Calculated properties

r²SCAN on HSE06 geometries gives O on N's site next to O on N's site in h-BN (P63/mmc) (at the measured lattice, charge -1, spin 1/2, about C1 symmetry, nucleus: B with 2 N at 1.45 to 1.48 Å and 1 B at 1.63 Å, 1.63 Å from the atom with the most spin) a quadrupole coupling eQVzz/h of ¹¹B of 3.27 MHz and a net spin on the atom (in its Voronoi cell) of 0.212 electrons.